Computed values

| crystal | symmetry | system | method | remark | result |
|---|---|---|---|---|---|
| trigonal AlIn5Sb6 | #157 | - | GGA-PBEsol | - | volume 33.7 Å^3/atom |
| rhombohedral In3Se4 | #166 | Al incorporated on the In sublattice (3-fold site), sublattice concentration 1/12 | r2SCAN+D3(BJ) | - | length of lattice vector a 3.966 Å; c lattice constant 38.32 Å; average of the 3 shortest interatomic distances from the doping site 2.476 Å; ΔV_atom/V_atom -1.378 % |
| cubic CoZnSb | #216 | neutral interstitial Sb, 24 atoms per supercell, pure elements as reference | MACE-MPA-0 (machine-learned potential) | - | defect formation enthalpy ΔHf 1.19 eV |
| BiGaSnTe | R3m | neutral Bi-on-Ga antisite, 28-atom cell, from the pure elements | vdW-DF-cx | doubtful: it includes the strain energy of another functional's geometry | defect formation enthalpy ΔHf 0.92 eV |